Relaxed structures from a DFT study of Hf on Al's site next to O on N's site in AlN (P63mc)

They can include metastable forms, forms that only their symmetry keeps from distorting, and reference structures, such as a clean host or a free molecule. Many lattices were held, and may come from another functional. Learned potentials proposed many of the starting structures, and made any amorphous part.

A supercell with the defect (79 Al, 1 Hf, 79 N and 1 O atoms, charge -2), relaxed in r2SCAN:
160
Lattice="-12.4285 0 0 6.2142 -5.3817 9.9579 -1.5536 13.4542 0" pbc="T T T"
Al -3.137 1.819 0.012
Al -1.577 4.482 0.003
Al -10.83 9.797 0.029
Al -9.261 12.553 0.014
Al -6.167 12.564 -0.001
Al -12.4 7.068 0.057
Al -1.448 9.898 0.067
N -7.741 -0.896 1.914
N -4.657 -0.892 1.903
N -1.6 -0.857 1.935
N -9.308 1.788 1.888
N -6.216 1.791 1.887
N -3.132 1.812 1.915
N -0.003 1.795 1.904
N -10.874 4.457 1.884
N -7.764 4.483 1.885
N -4.668 4.486 1.886
N -1.566 4.471 1.907
N -9.315 7.162 1.896
N -6.205 7.18 1.887
N -3.113 7.153 1.9
N -10.851 9.852 1.932
N -7.751 9.867 1.896
N -4.64 9.867 1.901
N -10.832 -0.881 1.987
N 0.014 7.099 1.951
N -1.538 9.743 2.001
Al -1.565 11.618 2.321
Al -10.868 0.905 2.501
Al -7.762 0.896 2.496
Al -4.668 0.898 2.502
Al -1.57 0.905 2.492
Al -9.322 3.574 2.463
Al -6.212 3.581 2.475
Al -3.123 3.592 2.501
Al -0.006 3.583 2.491
Al -10.858 6.24 2.494
Al -7.755 6.28 2.473
Al -4.663 6.271 2.487
Al -1.561 6.261 2.509
Al -3.107 8.936 2.517
Al 0.029 8.912 2.505
Al -9.301 8.962 2.488
Al -6.197 8.976 2.479
Al -10.851 11.654 2.504
Al -7.752 11.66 2.494
Al -4.655 11.671 2.494
N -0.009 -1.808 4.344
N -9.348 3.57 4.338
N -9.305 -1.801 4.405
N -6.213 -1.788 4.392
N -3.12 -1.793 4.397
N -7.766 0.906 4.396
N -4.677 0.906 4.404
N -1.562 0.912 4.399
N 1.549 0.906 4.398
N -6.218 3.587 4.355
N -3.121 3.591 4.399
N -0.013 3.589 4.39
N -7.759 6.287 4.357
N -4.664 6.268 4.382
N -1.563 6.27 4.405
N 1.556 6.255 4.378
N 0.025 8.948 4.411
N -9.308 8.968 4.374
N -6.214 8.98 4.374
N -3.126 8.951 4.413
Al -1.543 -0.904 4.941
Al 1.537 -0.913 4.933
Al -7.791 4.473 4.916
Al -9.324 7.17 4.946
Al -1.549 9.863 4.938
Al -7.767 -0.888 4.987
Al -4.665 -0.89 4.989
Al -9.325 1.797 4.982
Al -6.226 1.824 5.024
Al -3.117 1.796 4.989
Al -0.006 1.796 4.981
Al -4.686 4.477 4.997
Al -1.565 4.48 4.992
Al 1.553 4.472 4.975
Al -6.208 7.186 4.973
Al -3.118 7.164 4.997
Al 0.007 7.159 4.982
Al -7.77 9.869 4.974
Al -4.664 9.869 4.983
Al 1.57 9.856 4.989
N -7.871 4.46 6.731
N -9.369 7.187 6.805
N -6.172 7.232 6.849
N -6.232 -3.566 6.864
N -3.105 -3.57 6.876
N 0.001 -3.592 6.86
N 3.119 -3.59 6.886
N -7.771 -0.878 6.883
N -4.668 -0.882 6.886
N -1.551 -0.893 6.859
N 1.548 -0.9 6.856
N -3.113 1.793 6.886
N -0.004 1.796 6.881
N 3.096 1.789 6.88
N -6.228 1.854 6.916
N -4.672 4.474 6.882
N -1.562 4.479 6.89
N 1.532 4.478 6.871
N -3.103 7.168 6.886
N -0.003 7.168 6.878
Al 0 -1.799 7.442
Al 3.105 3.598 7.447
Al -7.792 6.318 7.443
Al -6.225 -1.78 7.47
Al -3.104 -1.781 7.458
Al 3.105 -1.793 7.457
Al -7.761 0.925 7.481
Al -4.687 0.927 7.481
Al -1.556 0.896 7.459
Al 1.553 0.891 7.456
Al -3.125 3.587 7.478
Al -0.002 3.589 7.474
Al -4.662 6.252 7.481
Al -1.55 6.277 7.478
Al 1.56 6.278 7.459
Al 3.124 8.942 7.506
Al -6.237 9.006 7.451
Al -3.109 8.965 7.454
Al 0.006 8.968 7.455
Al -6.301 3.758 7.621
O -6.803 5.407 8.612
N -4.667 -4.334 9.339
N -1.543 -4.489 9.359
N 1.548 -4.48 9.361
N 4.61 -4.41 9.398
N -6.232 -1.764 9.368
N -3.08 -1.787 9.359
N 0.006 -1.792 9.351
N 3.085 -1.776 9.361
N -4.626 0.846 9.376
N -1.529 0.895 9.361
N 1.568 0.912 9.359
N 4.658 0.878 9.383
N -3.052 3.555 9.376
N 0.041 3.598 9.372
N 3.171 3.616 9.359
N -4.489 6.203 9.373
N -1.496 6.279 9.375
N 1.587 6.29 9.355
N -6.115 3.406 9.523
Hf -6.397 7.064 9.808
Al 0.003 -3.588 9.945
Al -4.648 -0.927 9.946
Al -1.539 -0.893 9.945
Al 1.55 -0.88 9.945
Al 0.02 1.806 9.946
Al 3.225 7.162 9.922
Al -6.252 -3.553 9.954
Al -3.085 -3.576 9.95
Al -3.093 1.771 9.953
Al 3.132 1.817 9.955
Al -1.52 4.486 9.954
Al 1.615 4.508 9.953

A supercell with the defect (35 Al, 1 Hf, 35 N and 1 O atoms, charge -2), relaxed in r2SCAN:
72
Lattice="-7.7678 -2.6908 -4.9789 7.7678 2.6908 -4.9789 4.6607 -8.0725 4.9789" pbc="T T T"
N 1.573 -0.894 -8.077
N -1.509 -0.85 -8.103
Al 0.012 -1.808 -7.482
O -2.176 -2.671 -6.32
N 4.678 0.893 -5.651
N 1.592 -4.517 -5.562
N 0.145 -1.868 -5.584
N 3.104 -1.825 -5.595
N 4.666 -4.471 -5.541
N -1.458 -4.661 -5.41
Hf -1.755 -0.998 -5.152
Al 4.662 -0.899 -5.078
Al 1.555 -6.297 -4.971
Al 4.686 -6.266 -4.971
Al 0.037 -3.65 -4.955
Al 3.112 -3.592 -4.962
Al 1.592 -0.912 -4.969
Al 6.22 1.794 -5.025
Al -3.011 -3.564 -4.92
N 4.569 -0.921 -3.247
N -4.66 -6.304 -3.08
N 1.531 -6.27 -3.076
N 4.657 -6.254 -3.079
N 0.017 -3.59 -3.055
N 3.101 -3.599 -3.061
N 1.552 -0.904 -3.073
N 7.766 -0.902 -3.071
N -1.519 -6.357 -3.015
N 7.701 -6.227 -3.04
N -3.091 -3.704 -2.999
N 6.189 -3.502 -3.023
N -1.519 -0.873 -3.012
Al -3.127 -1.821 -2.671
Al -3.097 -7.181 -2.458
Al 6.2 -7.171 -2.498
Al 3.087 -7.146 -2.515
Al -4.668 -4.518 -2.487
Al -1.521 -4.545 -2.484
Al 1.556 -4.484 -2.466
Al 4.68 -4.459 -2.466
Al 7.732 -4.448 -2.482
Al 0.011 -1.795 -2.477
Al 3.121 -1.784 -2.517
Al 9.31 -1.797 -2.48
Al 4.636 0.928 -2.539
Al 0.041 -7.252 -2.413
Al 6.129 -1.622 -2.342
N -1.536 -9.849 -0.605
N 6.196 -7.202 -0.602
N 3.096 -7.027 -0.62
N -1.525 -4.472 -0.601
N 4.682 -4.494 -0.566
N 7.804 -4.52 -0.594
N 10.893 -4.467 -0.582
N 1.564 -4.436 -0.574
N 0.033 -1.783 -0.582
N 3.17 -1.765 -0.602
N -0.042 -7.1 -0.522
Al 7.787 -6.315 -0.077
Al 0.104 -8.981 -0.018
Al 4.672 -6.272 0.014
Al 1.523 -6.226 0.012
Al -0.005 -3.574 0.019
Al 3.141 -3.568 0.002
Al 1.601 -0.875 -0.013
Al -1.571 -6.223 0.066
Al 6.265 -3.692 0.076
N 7.72 -6.292 1.802
N 1.551 -6.274 1.91
N 4.656 -6.276 1.911
Al 3.108 -7.165 2.507
Al 6.219 -7.179 2.476

A supercell with the defect (35 Al, 1 Hf, 35 N and 1 O atoms, charge -2), relaxed in HSE06:
72
Lattice="-7.7678 -2.6908 -4.9789 7.7678 2.6908 -4.9789 4.6607 -8.0725 4.9789" pbc="T T T"
N 1.571 -0.895 -8.076
N -1.51 -0.848 -8.104
Al 0.008 -1.81 -7.481
O -2.166 -2.665 -6.324
N 1.59 -4.517 -5.562
N 0.143 -1.864 -5.58
N 3.103 -1.825 -5.593
N 4.678 0.893 -5.647
N 4.665 -4.471 -5.541
N -1.462 -4.66 -5.413
Hf -1.752 -1.001 -5.149
Al 4.662 -0.9 -5.078
Al 1.554 -6.297 -4.972
Al 4.686 -6.266 -4.971
Al 0.034 -3.649 -4.957
Al 3.111 -3.592 -4.962
Al 1.593 -0.911 -4.968
Al 6.221 1.795 -5.025
Al -3.01 -3.559 -4.919
N 4.57 -0.922 -3.246
N -4.661 -6.305 -3.08
N 1.531 -6.27 -3.076
N 4.657 -6.254 -3.079
N 0.017 -3.59 -3.056
N 3.101 -3.599 -3.06
N 1.552 -0.903 -3.072
N 7.766 -0.903 -3.071
N -1.521 -6.356 -3.017
N 7.704 -6.23 -3.04
N -3.093 -3.705 -2.995
N 6.189 -3.503 -3.023
N -1.521 -0.875 -3.015
Al -3.126 -1.823 -2.662
Al -3.098 -7.181 -2.459
Al 6.201 -7.172 -2.498
Al 3.087 -7.145 -2.515
Al -4.67 -4.519 -2.486
Al -1.521 -4.545 -2.484
Al 1.555 -4.484 -2.466
Al 4.68 -4.459 -2.466
Al 7.732 -4.449 -2.484
Al 0.011 -1.795 -2.478
Al 3.121 -1.784 -2.516
Al 9.31 -1.798 -2.481
Al 4.639 0.925 -2.544
Al 0.039 -7.25 -2.414
Al 6.13 -1.625 -2.344
N -1.537 -9.849 -0.604
N 6.196 -7.201 -0.601
N 3.096 -7.033 -0.618
N -1.525 -4.472 -0.6
N 4.681 -4.494 -0.566
N 7.803 -4.52 -0.594
N 10.892 -4.466 -0.582
N 1.564 -4.437 -0.574
N 0.033 -1.783 -0.582
N 3.171 -1.764 -0.601
N -0.044 -7.099 -0.523
Al 7.787 -6.313 -0.075
Al 0.105 -8.983 -0.021
Al 4.672 -6.272 0.014
Al 1.522 -6.229 0.009
Al -0.004 -3.574 0.019
Al 3.141 -3.567 0.001
Al 1.602 -0.875 -0.012
Al -1.572 -6.223 0.065
Al 6.264 -3.69 0.074
N 7.722 -6.291 1.804
N 1.551 -6.275 1.909
N 4.657 -6.276 1.911
Al 3.107 -7.166 2.506
Al 6.22 -7.178 2.477

A supercell with the defect (35 Al, 1 Hf, 35 N and 1 O atoms, charge -2), relaxed in PBEsol:
72
Lattice="-7.7678 -2.6908 -4.9789 7.7678 2.6908 -4.9789 4.6607 -8.0725 4.9789" pbc="T T T"
N 1.565 -0.898 -8.076
N -1.514 -0.848 -8.106
Al 0 -1.811 -7.478
O -2.146 -2.66 -6.325
N 4.681 0.893 -5.654
N 1.588 -4.513 -5.561
N 0.141 -1.859 -5.574
N 3.104 -1.824 -5.593
N 4.665 -4.47 -5.538
N -1.469 -4.663 -5.409
Hf -1.743 -0.988 -5.153
Al 4.664 -0.9 -5.081
Al 1.553 -6.295 -4.973
Al 4.687 -6.267 -4.972
Al 0.029 -3.647 -4.957
Al 3.11 -3.59 -4.96
Al 1.596 -0.907 -4.964
Al 6.22 1.795 -5.025
Al -3.012 -3.554 -4.92
N 4.572 -0.915 -3.243
N -4.66 -6.305 -3.08
N 1.528 -6.268 -3.077
N 4.655 -6.253 -3.079
N 0.015 -3.59 -3.056
N 3.102 -3.597 -3.057
N 1.553 -0.903 -3.07
N 7.765 -0.906 -3.069
N -1.517 -6.36 -3.011
N 7.704 -6.232 -3.042
N -3.093 -3.701 -2.997
N 6.188 -3.498 -3.022
N -1.523 -0.876 -3.024
Al -3.128 -1.821 -2.66
Al -3.098 -7.18 -2.456
Al 6.197 -7.174 -2.501
Al 3.084 -7.146 -2.518
Al -4.673 -4.519 -2.488
Al -1.52 -4.547 -2.487
Al 1.555 -4.484 -2.466
Al 4.68 -4.46 -2.466
Al 7.731 -4.448 -2.488
Al 0.009 -1.795 -2.481
Al 3.122 -1.782 -2.513
Al 9.31 -1.797 -2.48
Al 4.631 0.932 -2.54
Al 0.044 -7.257 -2.41
Al 6.13 -1.629 -2.344
N -1.535 -9.849 -0.602
N 6.196 -7.202 -0.604
N 3.097 -7.032 -0.619
N -1.523 -4.474 -0.601
N 4.682 -4.496 -0.565
N 7.805 -4.519 -0.599
N 10.892 -4.466 -0.583
N 1.565 -4.436 -0.573
N 0.031 -1.782 -0.583
N 3.173 -1.763 -0.6
N -0.039 -7.11 -0.516
Al 7.787 -6.314 -0.083
Al 0.115 -8.999 -0.023
Al 4.676 -6.274 0.016
Al 1.522 -6.227 0.012
Al -0.004 -3.574 0.02
Al 3.143 -3.566 0.001
Al 1.6 -0.876 -0.013
Al -1.571 -6.226 0.066
Al 6.265 -3.699 0.079
N 7.716 -6.289 1.795
N 1.552 -6.275 1.91
N 4.656 -6.276 1.912
Al 3.107 -7.166 2.504
Al 6.219 -7.178 2.479

A supercell with the defect (35 Al, 1 Hf, 35 N and 1 O atoms, charge -2), relaxed in RPBE:
72
Lattice="-7.7678 -2.6908 -4.9789 7.7678 2.6908 -4.9789 4.6607 -8.0725 4.9789" pbc="T T T"
N 1.567 -0.897 -8.077
N -1.513 -0.847 -8.109
Al 0.002 -1.811 -7.48
O -2.15 -2.663 -6.323
N 4.681 0.893 -5.655
N 1.589 -4.514 -5.562
N 0.146 -1.858 -5.575
N 3.105 -1.825 -5.594
N 4.665 -4.47 -5.538
N -1.468 -4.666 -5.407
Hf -1.75 -0.986 -5.146
Al 4.665 -0.9 -5.083
Al 1.553 -6.295 -4.972
Al 4.689 -6.266 -4.972
Al 0.029 -3.647 -4.96
Al 3.111 -3.591 -4.959
Al 1.599 -0.907 -4.964
Al 6.22 1.795 -5.028
Al -3.017 -3.553 -4.916
N 4.572 -0.916 -3.246
N -4.66 -6.306 -3.081
N 1.527 -6.268 -3.077
N 4.656 -6.253 -3.079
N 0.015 -3.588 -3.057
N 3.101 -3.598 -3.057
N 1.552 -0.903 -3.069
N 7.764 -0.908 -3.069
N -1.515 -6.362 -3.009
N 7.702 -6.232 -3.043
N -3.093 -3.703 -2.995
N 6.188 -3.498 -3.022
N -1.523 -0.874 -3.011
Al -3.131 -1.822 -2.663
Al -3.098 -7.18 -2.456
Al 6.197 -7.174 -2.502
Al 3.084 -7.145 -2.52
Al -4.674 -4.52 -2.488
Al -1.518 -4.549 -2.488
Al 1.554 -4.483 -2.467
Al 4.681 -4.46 -2.465
Al 7.731 -4.449 -2.49
Al 0.011 -1.796 -2.478
Al 3.123 -1.782 -2.514
Al 9.31 -1.797 -2.481
Al 4.627 0.937 -2.538
Al 0.047 -7.26 -2.406
Al 6.129 -1.634 -2.345
N -1.534 -9.849 -0.603
N 6.196 -7.202 -0.604
N 3.098 -7.022 -0.622
N -1.521 -4.474 -0.602
N 4.683 -4.494 -0.565
N 7.807 -4.52 -0.6
N 10.894 -4.464 -0.581
N 1.565 -4.434 -0.573
N 0.033 -1.782 -0.581
N 3.172 -1.763 -0.6
N -0.04 -7.111 -0.513
Al 7.788 -6.315 -0.086
Al 0.118 -9.003 -0.027
Al 4.677 -6.272 0.016
Al 1.521 -6.225 0.011
Al -0.004 -3.573 0.02
Al 3.143 -3.566 0
Al 1.601 -0.876 -0.014
Al -1.571 -6.226 0.065
Al 6.267 -3.7 0.081
N 7.714 -6.29 1.793
N 1.552 -6.275 1.909
N 4.656 -6.277 1.913
Al 3.106 -7.162 2.508
Al 6.219 -7.178 2.478
